Relaxed structures from a DFT study of these cases:
- H2 adsorbed on amorphous HfO2 with 6.7 OH per nm², carrying the product of O-H* + Mo(NMe2)4 → O-Mo(NMe2)3* + HNMe2
- the reaction Mo(NMe2)3* + H2 → MoH(NMe2)2* + HNMe2 on amorphous HfO2 with 6.7 OH per nm², carrying the product of O-H* + Mo(NMe2)4 → O-Mo(NMe2)3* + HNMe2

They can include metastable forms and reference structures, such as a clean host or a free molecule. Learned potentials proposed many of the starting structures, and made any amorphous part.

A slab (C6H33Hf28MoN3O63, net moment 2 μB), relaxed in r2SCAN+rVV10 with the first 49 atoms held:
134
Lattice="11.0452 0 0 -0.3012 10.8186 0 0 0 32.5" pbc="T T F"
H 3.936 6.808 6
O 4.146 7.474 6.655
H 0.503 1.544 7.021
H 2.618 3.776 7.006
O 1.034 0.885 7.479
O 1.971 3.436 7.627
H 6.892 8.544 7.691
O 1.544 9.102 7.87
O 9.528 8.735 8.066
Hf 3.057 7.979 8.209
H 4.377 10.627 8.22
O 2.018 6.307 8.3
O 4.565 9.685 8.312
O 6.901 8.256 8.61
Hf -0.088 9.996 8.558
O 10.165 4.413 8.75
Hf 2.333 1.742 8.914
O 4.261 1.958 8.916
Hf 1.026 4.792 8.981
H 6.879 6.044 8.958
O 9.872 0.572 9.287
O 6.962 5.309 9.578
O 7.57 2.533 9.751
Hf 8.725 8.243 9.782
O 1.72 0.124 9.932
Hf 5.617 9.168 10.042
O 1.548 3.061 10.13
Hf 8.717 4.309 10.109
O 3.958 7.954 10.117
Hf 5.618 2.347 10.356
O 9.403 6.454 10.39
O 10.53 9.066 10.431
O 5.564 0.263 10.567
Hf 8.797 1.012 10.78
O 7.66 9.826 10.836
O 0.983 5.385 10.872
O 5.046 4.194 10.951
O 6.887 7.56 10.973
O 9.74 2.813 11.216
Hf 6.206 5.764 11.69
O 1.466 8.172 11.661
Hf 0.732 10.249 11.7
Hf -0.152 6.857 11.828
Hf 0.517 3.438 11.92
O 7.726 4.499 11.956
O 4.279 2.08 12.061
O 6.846 1.814 12.203
Hf 3.387 7.977 12.179
O 5.192 9.052 12.168
O 9.969 0.174 12.258
O 0.993 1.485 12.341
O 4.179 6.12 12.336
Hf 5.167 0.301 12.631
O 10.281 5.037 12.569
O 2.796 10.181 12.552
Hf 4.025 3.991 12.77
O 9.4 8.118 12.788
Hf 7.372 8.656 12.779
O 2.08 3.916 13.157
O 6.788 6.845 13.514
O 6.698 10.447 13.496
Hf 7.478 3.144 13.6
O 5.772 4.258 13.595
O 0.452 9.921 13.726
O 0.403 6.868 13.882
Hf 10.783 1.073 13.981
O -0.077 3.159 14.201
O 8.853 1.737 14.258
O 3.019 8.125 14.252
O 4.44 0.148 14.527
Hf 10.213 5.154 14.545
Hf 10.146 8.628 14.728
O 8.278 4.707 14.787
Hf 2.251 10.099 14.75
H 5.752 4.921 14.883
O 7.924 8.757 14.904
O 3.183 5.238 15.032
Hf 7.9 0.152 15.142
O 1.559 1.236 15.075
O 6.556 1.895 15.086
Hf 1.85 3.336 15.143
O 3.879 2.867 15.195
Hf 1.894 6.814 15.347
O 9.616 10.538 15.391
Hf 7.457 6.663 15.511
O 9.497 6.862 15.532
O 0.719 5.047 15.806
O 5.828 5.343 15.812
O 0.969 8.635 15.85
Hf 4.902 1.377 16.054
O 3.117 10.698 16.701
O 6.217 10.767 16.707
Hf 4.148 4.736 16.818
H 5.375 7.633 16.803
O 6.321 7.72 16.983
H 6.093 9.852 17.014
O 2.339 3.597 17.231
H 9.087 3.942 17.156
O 2.869 6.511 17.176
H 7.334 3.848 17.291
H 2.512 10.769 17.445
O 4.993 2.848 17.576
H 1.643 4.157 17.595
C 8.223 4.294 17.736
N 8.145 5.764 17.685
H 10.26 5.924 17.662
H 2.974 6.966 18.013
C 9.407 6.29 18.243
H 9.425 7.38 18.207
H 7.889 9.126 18.228
H 1.078 8.93 18.272
H 5.433 2.915 18.428
O 4.952 5.582 18.411
H 8.346 3.934 18.766
Mo 6.588 6.431 18.913
H 1.168 9.035 19.007
H 6.802 10.094 19.241
H 9.539 5.972 19.284
C 7.564 9.302 19.253
H 8.423 9.684 19.822
N 7.08 8.079 19.863
H 5.032 4.072 20.197
H 6.551 3.127 20.32
N 6.731 5.24 20.538
C 5.994 4.01 20.704
H 8.608 4.427 21.125
C 6.665 8.338 21.234
H 8.443 6.186 21.297
H 5.875 9.102 21.273
C 7.905 5.241 21.382
H 6.293 7.428 21.699
H 5.808 3.803 21.767
H 7.51 8.719 21.824
H 7.635 5.098 22.439

A slab (C6H31Hf28MoN3O63, net moment 2 μB), relaxed in r2SCAN+rVV10 with the first 49 atoms held:
132
Lattice="11.0452 0 0 -0.3012 10.8186 0 0 0 32.5" pbc="T T F"
H 3.936 6.808 6
O 4.146 7.474 6.655
H 0.503 1.544 7.021
H 2.618 3.776 7.006
O 1.034 0.885 7.479
O 1.971 3.436 7.627
H 6.892 8.544 7.691
O 1.544 9.102 7.87
O 9.528 8.735 8.066
Hf 3.057 7.979 8.209
H 4.377 10.627 8.22
O 2.018 6.307 8.3
O 4.565 9.685 8.312
O 6.901 8.256 8.61
Hf -0.088 9.996 8.558
O 10.165 4.413 8.75
Hf 2.333 1.742 8.914
O 4.261 1.958 8.916
Hf 1.026 4.792 8.981
H 6.879 6.044 8.958
O 9.872 0.572 9.287
O 6.962 5.309 9.578
O 7.57 2.533 9.751
Hf 8.725 8.243 9.782
O 1.72 0.124 9.932
Hf 5.617 9.168 10.042
O 1.548 3.061 10.13
Hf 8.717 4.309 10.109
O 3.958 7.954 10.117
Hf 5.618 2.347 10.356
O 9.403 6.454 10.39
O 10.53 9.066 10.431
O 5.564 0.263 10.567
Hf 8.797 1.012 10.78
O 7.66 9.826 10.836
O 0.983 5.385 10.872
O 5.046 4.194 10.951
O 6.887 7.56 10.973
O 9.74 2.813 11.216
Hf 6.206 5.764 11.69
O 1.466 8.172 11.661
Hf 0.732 10.249 11.7
Hf -0.152 6.857 11.828
Hf 0.517 3.438 11.92
O 7.726 4.499 11.956
O 4.279 2.08 12.061
O 6.846 1.814 12.203
Hf 3.387 7.977 12.179
O 5.192 9.052 12.168
O 9.969 0.174 12.258
O 0.994 1.485 12.341
O 4.179 6.12 12.336
Hf 5.167 0.3 12.632
O 10.28 5.037 12.569
O 2.795 10.181 12.552
Hf 4.025 3.991 12.77
O 9.401 8.118 12.789
Hf 7.373 8.656 12.78
O 2.08 3.916 13.156
O 6.789 6.845 13.515
O 6.699 10.447 13.495
Hf 7.478 3.145 13.599
O 5.773 4.259 13.595
O 0.451 9.922 13.725
O 0.404 6.867 13.883
Hf 10.783 1.073 13.981
O -0.077 3.16 14.2
O 8.853 1.737 14.257
O 3.02 8.124 14.252
O 4.442 0.143 14.528
Hf 10.213 5.155 14.545
Hf 10.147 8.628 14.731
O 8.278 4.707 14.787
Hf 2.25 10.097 14.751
H 5.753 4.921 14.883
O 7.924 8.757 14.905
O 3.181 5.237 15.032
Hf 7.899 0.152 15.141
O 1.559 1.237 15.075
O 6.555 1.894 15.083
Hf 1.849 3.337 15.142
O 3.879 2.867 15.194
Hf 1.892 6.816 15.35
O 9.615 10.538 15.39
Hf 7.457 6.663 15.511
O 9.497 6.862 15.533
O 0.718 5.047 15.808
O 5.828 5.343 15.812
O 0.97 8.636 15.848
Hf 4.902 1.377 16.052
O 3.111 10.705 16.703
O 6.218 10.767 16.707
Hf 4.148 4.732 16.814
H 5.375 7.633 16.802
O 6.32 7.717 16.986
H 6.094 9.852 17.015
O 2.339 3.593 17.23
H 9.091 3.946 17.156
O 2.872 6.507 17.176
H 7.338 3.846 17.291
H 2.49 10.805 17.43
O 4.994 2.845 17.574
H 1.643 4.153 17.594
C 8.226 4.295 17.736
N 8.144 5.764 17.686
H 10.258 5.932 17.666
H 2.992 6.958 18.014
C 9.402 6.294 18.246
H 9.416 7.384 18.21
H 7.864 9.134 18.251
H 5.433 2.913 18.427
O 4.948 5.577 18.412
H 8.351 3.934 18.766
Mo 6.583 6.424 18.914
H 9.535 5.976 19.287
C 7.525 9.303 19.273
H 6.751 10.082 19.255
N 7.056 8.07 19.876
H 8.371 9.698 19.852
H 5.034 4.055 20.193
H 6.557 3.115 20.307
N 6.729 5.227 20.537
C 5.998 3.994 20.697
H 8.612 4.424 21.121
C 6.63 8.319 21.246
H 8.433 6.182 21.302
H 5.827 9.068 21.283
C 7.902 5.232 21.381
H 6.272 7.4 21.706
H 5.814 3.78 21.759
H 7.466 8.713 21.84
H 7.632 5.081 22.437

A slab (C6H31Hf28MoN3O63, net moment 2 μB), relaxed in r2SCAN+rVV10 with the first 49 atoms held:
132
Lattice="11.0452 0 0 -0.3012 10.8186 0 0 0 32.5" pbc="T T F"
H 3.936 6.808 6
O 4.146 7.474 6.655
H 0.503 1.544 7.021
H 2.618 3.776 7.006
O 1.034 0.885 7.479
O 1.971 3.436 7.627
H 6.892 8.544 7.691
O 1.544 9.102 7.87
O 9.528 8.735 8.066
Hf 3.057 7.979 8.209
H 4.377 10.627 8.22
O 2.018 6.307 8.3
O 4.565 9.685 8.312
O 6.901 8.256 8.61
Hf -0.088 9.996 8.558
O 10.165 4.413 8.75
Hf 2.333 1.742 8.914
O 4.261 1.958 8.916
Hf 1.026 4.792 8.981
H 6.879 6.044 8.958
O 9.872 0.572 9.287
O 6.962 5.309 9.578
O 7.57 2.533 9.751
Hf 8.725 8.243 9.782
O 1.72 0.124 9.932
Hf 5.617 9.168 10.042
O 1.548 3.061 10.13
Hf 8.717 4.309 10.109
O 3.958 7.954 10.117
Hf 5.618 2.347 10.356
O 9.403 6.454 10.39
O 10.53 9.066 10.431
O 5.564 0.263 10.567
Hf 8.797 1.012 10.78
O 7.66 9.826 10.836
O 0.983 5.385 10.872
O 5.046 4.194 10.951
O 6.887 7.56 10.973
O 9.74 2.813 11.216
Hf 6.206 5.764 11.69
O 1.466 8.172 11.661
Hf 0.732 10.249 11.7
Hf -0.152 6.857 11.828
Hf 0.517 3.438 11.92
O 7.726 4.499 11.956
O 4.279 2.08 12.061
O 6.846 1.814 12.203
Hf 3.387 7.977 12.179
O 5.192 9.052 12.168
O 9.969 0.174 12.258
O 0.994 1.485 12.342
O 4.179 6.12 12.336
Hf 5.167 0.3 12.631
O 10.281 5.038 12.569
O 2.795 10.182 12.552
Hf 4.025 3.99 12.771
O 9.401 8.118 12.79
Hf 7.373 8.656 12.779
O 2.08 3.918 13.156
O 6.79 6.845 13.514
O 6.699 10.447 13.495
Hf 7.479 3.145 13.599
O 5.774 4.26 13.594
O 0.451 9.922 13.725
O 0.404 6.868 13.883
Hf 10.783 1.073 13.981
O -0.077 3.16 14.2
O 8.853 1.737 14.258
O 3.019 8.125 14.252
O 4.442 0.141 14.528
Hf 10.213 5.155 14.545
Hf 10.147 8.629 14.731
O 8.279 4.707 14.786
Hf 2.25 10.098 14.751
H 5.752 4.921 14.881
O 7.924 8.757 14.905
O 3.182 5.24 15.034
Hf 7.899 0.152 15.141
O 1.558 1.238 15.075
O 6.555 1.896 15.083
Hf 1.85 3.337 15.141
O 3.879 2.868 15.185
Hf 1.892 6.817 15.35
O 9.615 10.539 15.391
Hf 7.458 6.662 15.509
O 9.499 6.863 15.534
O 0.719 5.046 15.807
O 5.828 5.343 15.81
O 0.97 8.637 15.848
Hf 4.9 1.379 16.049
O 3.11 10.708 16.703
O 6.216 10.77 16.707
Hf 4.148 4.738 16.816
H 5.376 7.629 16.799
O 6.321 7.719 16.98
H 6.091 9.855 17.015
O 2.341 3.594 17.229
H 9.07 3.92 17.152
O 2.866 6.507 17.179
H 7.316 3.843 17.276
H 2.488 10.811 17.429
O 4.991 2.85 17.572
H 1.645 4.154 17.592
C 8.206 4.28 17.727
N 8.144 5.75 17.677
H 10.26 5.89 17.661
H 2.986 6.962 18.015
C 9.408 6.262 18.24
H 9.437 7.352 18.207
H 7.91 9.112 18.209
H 5.432 2.914 18.424
O 4.951 5.589 18.407
H 8.32 3.918 18.757
Mo 6.592 6.429 18.905
C 7.59 9.293 19.235
H 6.837 10.093 19.223
H 9.534 5.939 19.28
N 7.095 8.076 19.849
H 8.454 9.666 19.801
H 5.03 4.076 20.193
H 6.547 3.129 20.324
N 6.73 5.242 20.535
C 5.991 4.014 20.703
H 8.605 4.428 21.128
C 6.674 8.343 21.217
H 5.888 9.11 21.248
H 8.442 6.188 21.293
C 7.903 5.244 21.381
H 6.295 7.436 21.683
H 5.801 3.812 21.766
H 7.518 8.722 21.809
H 7.63 5.105 22.438

A slab (C4H26Hf28MoN2O63, net moment 2 μB), relaxed in r2SCAN+rVV10 with the first 49 atoms held:
124
Lattice="11.0452 0 0 -0.3012 10.8186 0 0 0 32.5" pbc="T T F"
H 3.936 6.808 6
O 4.146 7.474 6.655
H 0.503 1.544 7.021
H 2.618 3.776 7.006
O 1.034 0.885 7.479
O 1.971 3.436 7.627
H 6.892 8.544 7.691
O 1.544 9.102 7.87
O 9.528 8.735 8.066
Hf 3.057 7.979 8.209
H 4.377 10.627 8.22
O 2.018 6.307 8.3
O 4.565 9.685 8.312
O 6.901 8.256 8.61
Hf -0.088 9.996 8.558
O 10.165 4.413 8.75
Hf 2.333 1.742 8.914
O 4.261 1.958 8.916
Hf 1.026 4.792 8.981
H 6.879 6.044 8.958
O 9.872 0.572 9.287
O 6.962 5.309 9.578
O 7.57 2.533 9.751
Hf 8.725 8.243 9.782
O 1.72 0.124 9.932
Hf 5.617 9.168 10.042
O 1.548 3.061 10.13
Hf 8.717 4.309 10.109
O 3.958 7.954 10.117
Hf 5.618 2.347 10.356
O 9.403 6.454 10.39
O 10.53 9.066 10.431
O 5.564 0.263 10.567
Hf 8.797 1.012 10.78
O 7.66 9.826 10.836
O 0.983 5.385 10.872
O 5.046 4.194 10.951
O 6.887 7.56 10.973
O 9.74 2.813 11.216
Hf 6.206 5.764 11.69
O 1.466 8.172 11.661
Hf 0.732 10.249 11.7
Hf -0.152 6.857 11.828
Hf 0.517 3.438 11.92
O 7.726 4.499 11.956
O 4.279 2.08 12.061
O 6.846 1.814 12.203
Hf 3.387 7.977 12.179
O 5.192 9.052 12.168
O 9.957 0.165 12.264
O 0.982 1.473 12.334
O 4.17 6.116 12.324
Hf 5.165 0.304 12.635
O 10.284 5.033 12.579
O 2.799 10.172 12.561
Hf 4.017 4.009 12.762
O 9.405 8.106 12.788
Hf 7.38 8.669 12.763
O 2.083 3.854 13.148
O 6.76 6.863 13.483
O 6.693 10.442 13.507
Hf 7.47 3.143 13.607
O 5.763 4.253 13.602
O 0.455 9.908 13.723
O 0.406 6.859 13.888
Hf 10.79 1.064 13.981
O -0.077 3.149 14.214
O 8.858 1.739 14.257
O 3.058 8.106 14.265
O 4.443 0.157 14.532
Hf 10.214 5.15 14.558
Hf 10.168 8.608 14.733
O 8.26 4.722 14.81
Hf 2.256 10.085 14.755
H 5.733 4.962 14.873
O 7.947 8.751 14.89
O 3.185 5.17 14.969
Hf 7.917 0.159 15.14
O 1.576 1.216 15.066
O 6.556 1.886 15.082
Hf 1.849 3.32 15.15
O 3.886 2.851 15.299
Hf 1.93 6.78 15.361
O 9.628 10.529 15.387
Hf 7.441 6.695 15.467
O 9.487 6.843 15.544
O 0.73 5.043 15.805
O 5.809 5.382 15.803
O 0.992 8.611 15.84
Hf 4.93 1.342 16.092
H 5.155 8.231 16.177
O 5.986 7.998 16.617
O 3.176 10.618 16.693
Hf 4.152 4.653 16.787
O 6.292 10.808 16.763
H 6.121 9.883 17.014
O 2.319 3.586 17.236
O 2.919 6.418 17.154
H 2.684 10.504 17.51
O 5.018 2.8 17.612
H 1.652 4.171 17.614
H 7.357 4.291 17.564
H 9.077 4.705 17.69
N 7.748 6.357 17.728
H 3.305 7.055 17.821
H 9.788 6.953 17.858
C 8.067 4.962 18.045
H 8.621 8.259 18.081
C 8.81 7.198 18.289
H 5.501 2.964 18.425
O 5.067 5.389 18.439
Mo 5.77 7.117 18.479
H 4.185 7.964 18.493
H 8.043 4.784 19.13
H 8.884 7.068 19.376
H 7.784 8.574 20.248
N 5.873 7.688 20.331
H 3.929 7.034 20.776
C 6.955 8.437 20.94
C 4.704 7.67 21.197
H 4.292 8.679 21.336
H 6.609 9.431 21.253
H 7.336 7.923 21.832
H 4.982 7.279 22.184
